When the gas-phase dissociation Ti(NMe2)2(OH)⁻ → Ti(NMe2)2 + OH⁻ is calculated with ωB97M-V//ωB97X-D3(BJ) (remark: not checked against measurements; a ground state's spin is unsure; spin-contaminated), the dissociation energy at 0 K is 3.59 eV. When the band of the bend of SiH bonded to Ge and two Si (2 modes per cell) at the reacting site before the step Cl* + H* → HCl(g) (at two bonded surface atoms (Ge-Cl and Ge-H)) on Si(110) with adsorbed H covering the rest of the surface (A_cell = 1.3 nm²) is calculated with r2SCAN+rVV10 (remark: not checked against measurements; this method's intensities are noisy on Si and Ge, and weak ones by twofold or more), the surface-normal component of the infrared intensity per cell is 2.1 km/mol. When an O atom (bonded to 1 Ga and 3 Zn; 3.94 Å from the defect) at interstitial H (charge +1; as a hydroxyl; nearest metals Zn at 2.3 Å, Zn at 2.4 Å, Zn at 2.5 Å, Zn at 2.8 Å and Zn at 3.2 Å) in amorphous Ga-Zn mixed oxide with a molar Ga-to-Zn ratio of 1:1 is calculated with r²SCAN (remark: such values missed their lab check; a learned potential made the glass), the ¹⁷O quadrupolar coupling constant C_Q is 1.96 MHz and the quadrupolar asymmetry parameter ηQ is 0.69. When silicon on the molybdenum site (Si_Mo) in hexagonal MoTe2 (atoms exchanged with reservoirs of the pure elements) is calculated with rev-vdW-DF2 with HSE06 band edges (remark: not checked against measurements), the E_form (EF at midgap) is 2.66 eV and the most stable charge state with the Fermi level at midgap is -1 e.